[PBEsol] DyScZn2Ga2 (P3m1): shear modulus = 69 GPa, tensile modulus = 165 GPa
[r2SCAN] CdSiP2 (Pna21): shear modulus = 42 GPa, tensile modulus = 107 GPa
[r2SCAN] NdBiHf2O7 (Cc): shear modulus = 76 GPa, tensile modulus = 185 GPa
[r2SCAN+U] TlV3O8 (P21/m): shear modulus = 15 GPa, tensile modulus = 39 GPa
[r2SCAN+U] PbBiMnO4 (P21/c): shear modulus = 20 GPa, tensile modulus = 53 GPa
[r2SCAN+rVV10] Mg(XeF2)2(AsF6)2 (Pbam): shear modulus = 9 GPa, tensile modulus = 23 GPa
[r2SCAN] ScNbSe2 (P-6m2): shear modulus = 72 GPa, tensile modulus = 180 GPa
[PBEsol] TiVC2 (I41/amd): shear modulus = 217 GPa, tensile modulus = 525 GPa
[r2SCAN] MgTa2N3 (P63/mcm): shear modulus = 220 GPa, tensile modulus = 529 GPa
[r2SCAN+rVV10] CsTlAg2Mn6Te8 (Pmc21): shear modulus = 7 GPa, tensile modulus = 20 GPa
[r2SCAN] Nb2BSe (P63/mmc): shear modulus = 112 GPa, tensile modulus = 277 GPa
[r2SCAN] RaTcO3 (P63/mmc): shear modulus = 65 GPa, tensile modulus = 163 GPa